formula, system, functional, spin population summed over all Ca atoms [electrons], spin population summed over all O atoms [electrons], spin population summed over all Sn atoms [electrons]
tetragonal rutile SnO2, "Ca-for-Sn substitution, charge 0, spin 1, about C2v symmetry", PBEsol on HSE06 geometries, -0.01, 2.05, -0.05